formula & case & theory & remark & result \\
\hline
the reaction CCCHCHO* → CCCHCO* + H* on Ir(100) & - & rev-vdW-DF2 & this method missed its lab check & energy barrier for the surface reaction from the adsorbed initial state 0.59 eV \\
reaction Ni(CH2CHCH2)(Cp)* → Ni(CH2CHCH2)* + (Cp)* on Ni/Si-terminated NiSi(111) precovered with 4.3 I per nm² & 1.16 nm² surface supercell & rev-vdW-DF2 & this method missed its lab check on clean surfaces' barriers; the layer rearranges into a higher form than its reference, and a lower one may exist; DFT didn't follow the whole path & energy barrier for the surface reaction from the adsorbed initial state 0.69 eV \\
the reaction SiHCl* → SiCl* + H* on Rh(100) & - & r2SCAN+rVV10//rev-vdW-DF2 & the same calculation in rev-vdW-DF2 missed its lab check; the saddle is mainly another motion than the bond's breaking & energy barrier for the surface reaction from the adsorbed initial state 0.37 eV \\
reaction Zr(CH3O)(MeCp)2* → Zr(MeCp)2* + CH3O* on Al-terminated D023-ZrAl3(110) & - & optB88-vdW//rev-vdW-DF2 & the same calculation in rev-vdW-DF2 missed its lab check; the barrier may be far too high, as the path may not begin at the reactant's lowest pose & energy barrier for the surface reaction from the adsorbed initial state 1.35 eV \\
the reaction AlH(iPr-amd)* → AlH* + iPr-amd* on Al-terminated NiAl(100) & iPr-amd: N,N'-diisopropylacetamidinate & optB88-vdW//rev-vdW-DF2 & the same calculation in rev-vdW-DF2 missed its lab check; the barrier may be too low, as DFT didn't follow the whole path & energy barrier for the surface reaction from the adsorbed initial state 0.89 eV \\
the reaction SiBrI3* → SiI3* + Br* on Si-terminated hexagonal MoSi2(10-11) & - & r2SCAN+rVV10//rev-vdW-DF2 & the same calculation in rev-vdW-DF2 missed its lab check & energy barrier for the surface reaction from the adsorbed initial state 0.77 eV; TS energy vs. gas-phase reactant 0.04 eV \\
Rh(CH2CHCH2)(CO)* dissociating into Rh(CH2CHCH2)* and CO* on Si-terminated RhSi (MnP type) (011) (indexed with b < a < c) precovered with 15.2 Si per square nanometre & 1.58 nm² surface supercell & optB88-vdW//rev-vdW-DF2 & the same calculation in rev-vdW-DF2 missed its lab check on clean surfaces' barriers; the surface itself rearranges & energy barrier for the surface reaction from the adsorbed initial state 0.31 eV; Ea of the reverse step, with the products adsorbed apart as the reference 0.51 eV \\
Ta(CH3)(ads) → Ta(CH2)(ads) + H(ads) on ε-TaN(10-11) (N termination) & - & rev-vdW-DF2 & this method missed its lab check & energy barrier for the surface reaction from the adsorbed initial state 0.38 eV \\
reaction CH3C(CH2)CH2* → tmm* + H* on Al/Ru-terminated RuAl(110) & tmm: trimethylenemethane & optB88-vdW//rev-vdW-DF2 & the same calculation in rev-vdW-DF2 missed its lab check; a stray imaginary mode, so a lower structure may lie near & energy barrier for the surface reaction from the adsorbed initial state 0.66 eV \\
reaction Sc(CH3)Cp2* → ScCp2* + CH3* on Al/Sc-terminated Al3Sc(111) & - & RPBE//rev-vdW-DF2 & an adsorbate's ring lies on the surface, and has nearly left its metal & energy barrier for the surface reaction from the adsorbed initial state 0.18 eV \\
elementary step Mo((CH3)3CN)2(N(CH3)2)2(ads) → Mo((CH3)3CN)2(CH3NCH2)(N(CH3)2)(ads) + H(ads) on CH3-precovered Mo(110) (5.7 CH3 nm⁻²) & 1.75 nm² surface supercell & r2SCAN+rVV10//rev-vdW-DF2 & the same calculation in rev-vdW-DF2 missed its lab check on clean surfaces' barriers; getting through the layer probably has a higher barrier & energy barrier for the surface reaction from the adsorbed initial state 0.61 eV; TS energy vs. gas-phase reactant -0.37 eV \\
the reaction Si2H6* → 2 SiH3* on Si-terminated Mo3Si(110) precovered with 3.0 CO per nm² & 1.35 nm² cell & r2SCAN+rVV10//rev-vdW-DF2 & the same calculation in rev-vdW-DF2 missed its lab check on clean surfaces' barriers; an adsorbate has partly split & energy barrier for the surface reaction from the adsorbed initial state 0.15 eV \\
CH2CHCHC* → CHCHCHC* + H* step on the (101) face of Al/Cu-terminated θ-CuAl2 & - & r2SCAN+rVV10//rev-vdW-DF2 & the same calculation in rev-vdW-DF2 missed its lab check; the surface itself rearranges & energy barrier for the surface reaction from the adsorbed initial state 1.10 eV \\
CH3CCHCCH3_ads → CH3CCHCCH2_ads + H_ads on aluminum-terminated Ni2Al3(10-11) & - & optB88-vdW//rev-vdW-DF2 & the same calculation in rev-vdW-DF2 missed its lab check & energy barrier for the surface reaction from the adsorbed initial state 1.06 eV \\
reaction Ru(Me-amd)2(CO)2* → Ru(Me-amd)(CO)2* + Me-amd* on Ru(10-15) precovered with 5.9 CO per nm² & 1.69 nm² cell, Me-amd: N,N'-dimethylacetamidinate & r2SCAN+rVV10//rev-vdW-DF2 & the same calculation in rev-vdW-DF2 missed its lab check on clean surfaces' barriers & energy barrier for the surface reaction from the adsorbed initial state 0.38 eV; ETS(covered) − ETS(clean), both relative to the gas phase 0.51 eV \\
the reaction CHCHCHCHCH* → CHCHCHCHC* + H* on Pt(111) & - & RPBE//rev-vdW-DF2 & - & energy barrier for the surface reaction from the adsorbed initial state 0.63 eV \\
decomposition of adsorbed SiH4 to adsorbed SiH3 and adsorbed H on silicon-terminated tetragonal WSi2(112) with 14.5 extra silicon atoms preadsorbed per square nanometer & 1.24 nm² surface supercell & rev-vdW-DF2 & this method missed its lab check on clean surfaces' barriers; the surface itself rearranges; the layer rearranges into a lower form than its reference; an adsorbed state may be short-lived; the search may have missed a lower arrangement of the layer & energy barrier for the surface reaction from the adsorbed initial state 0.43 eV \\
the reaction Ti(cyclo[CCHCHCHCH])Cl3* → TiCl3* + cyclo[CCHCHCHCH]* on Si/Ti-terminated C54-TiSi2(131) (axes a < b < c) & - & RPBE//rev-vdW-DF2 & an adsorbate's ring lies on the surface, and has nearly left its metal; close to its periodic image, so may depend on the cell's size; the saddle has no imaginary mode on a rigid slab; the barrier may be too low, as DFT didn't follow the whole path; the saddle is mainly another motion than the bond's breaking & energy barrier for the surface reaction from the adsorbed initial state 1.22 eV \\
reaction Zr(cyclo[CCHCHCHCH])CpCl2* → ZrCpCl2* + cyclo[CCHCHCHCH]* on Si-terminated ZrSi2(021) (axes c < a < b) & - & RPBE//rev-vdW-DF2 & the saddle has no imaginary mode on a rigid slab; the barrier may be too low, as DFT didn't follow the whole path; DFT didn't follow the whole path & energy barrier for the surface reaction from the adsorbed initial state 1.50 eV \\
reaction SiH3N(CH3)2* → N(CH3)2* + SiH3* on Ni-terminated δ-Ni2Si(100) (axes b < a < c) precovered with 22.9 Ni per nm² & 1.05 nm² surface supercell & r2SCAN+rVV10//rev-vdW-DF2 & the same calculation in rev-vdW-DF2 missed its lab check on clean surfaces' barriers; may include the slab's own magnetism; a pose with a barely broken bond is lower; an adsorbed state may be short-lived; it may split as it lands & energy barrier for the surface reaction from the adsorbed initial state 1.36 eV \\
surface reaction AlH2Cl* → AlHCl* + H* over η2-CuAl(001) (Al/Cu termination, b < c < a setting) & - & r2SCAN+rVV10//rev-vdW-DF2 & the same calculation in rev-vdW-DF2 missed its lab check & energy barrier for the surface reaction from the adsorbed initial state 0.75 eV; TS energy vs. gas-phase reactant -1.59 eV \\
the reaction Ta(CH3)3Cl2* → Ta(CH2)(CH3)2Cl2* + H* on Si-terminated TaSi2(10-12) precovered with 17.7 Ta per nm² & 1.53 nm² cell & rev-vdW-DF2 & this method missed its lab check on clean surfaces' barriers; the surface itself rearranges; it may split as it lands; the layer has a lower arrangement that the search missed & energy barrier for the surface reaction from the adsorbed initial state 0.53 eV \\
Si3H8* → SiH3SiH2SiH2* + H* over Si-terminated NiSi2(111) in the presence of 7.8 CO per nm² & 1.15 nm² surface supercell & rev-vdW-DF2 & this method missed its lab check on clean surfaces' barriers; the surface itself rearranges; the layer rearranges into a lower form than its reference; an adsorbed state may be short-lived; the layer has a lower arrangement that the search missed; counts from the reactant's rearranged layer; the top may be too high, as its layer is in a higher form than the reactant's; the layer is metastable & energy barrier for the surface reaction from the adsorbed initial state 0.72 eV \\
reaction Sc(Me-amd)(Cp)* → Sc(Me-amd)* + (Cp)* on Sc/Si-terminated ScSi(010) (axes c < a < b) & Me-amd: N,N'-dimethylacetamidinate & r2SCAN+rVV10//rev-vdW-DF2 & the same calculation in rev-vdW-DF2 missed its lab check & energy barrier for the surface reaction from the adsorbed initial state 1.70 eV \\
surface reaction Mo(NH3)P(PF3)(ads) → Mo(NH3)(PF3)(ads) + P(ads) on the Mo/N-terminated (001) plane of β-Mo2N & - & optB88-vdW//rev-vdW-DF2 & the same calculation in rev-vdW-DF2 missed its lab check & energy barrier for the surface reaction from the adsorbed initial state 0.71 eV \\
reaction SiH2Cl2* → SiHCl2* + H* on Si-terminated PtSi(011) (axes b < a < c) precovered with 15.8 Si per nm² & 1.58 nm² surface supercell & rev-vdW-DF2 & this method missed its lab check on clean surfaces' barriers; the search may have missed a lower arrangement of the layer & energy barrier for the surface reaction from the adsorbed initial state 0.65 eV; TS energy vs. gas-phase reactant 0.22 eV \\
the reaction SiH2I2* → SiH2I* + I* on Co/Si-terminated CoSi(100) precovered with 3.4 CO per nm² & 1.17 nm² cell & rev-vdW-DF2 & this method missed its lab check on clean surfaces' barriers; an adsorbed state may be short-lived & energy barrier for the surface reaction from the adsorbed initial state 0.43 eV \\
reaction TiCpCl3* → TiCpCl2* + Cl* on Al-terminated γ-TiAl(110) precovered with 3.7 CH3CH(CH2)CH3 per nm² & 1.37 nm² surface supercell & r2SCAN+rVV10//rev-vdW-DF2 & the same calculation in rev-vdW-DF2 missed its lab check on clean surfaces' barriers; the surface itself rearranges; the barrier may be too high, as the path starts above the reactants' lowest state; the energy of spin polarization is rev-vdW-DF2's; the layer rearranges into a higher form than its reference, and a lower one may exist; may include a further rebuilding of the surface; the slab's lower magnetic state isn't used & energy barrier for the surface reaction from the adsorbed initial state 0.71 eV \\
decomposition of adsorbed CH3NC(CH3)NCH to adsorbed CH3CNCH and adsorbed CH3N on Co/Si-terminated CoSi2(110) & - & RPBE//rev-vdW-DF2 & - & energy barrier for the surface reaction from the adsorbed initial state 1.11 eV \\
reaction Al(Me-amd)(CH3)2* → Al(CH3)2* + Me-amd* on Co(0001) & Me-amd: N,N'-dimethylacetamidinate & RPBE//rev-vdW-DF2 & the reactant is unbound in this method, so this means little & energy barrier for the surface reaction from the adsorbed initial state 0.35 eV \\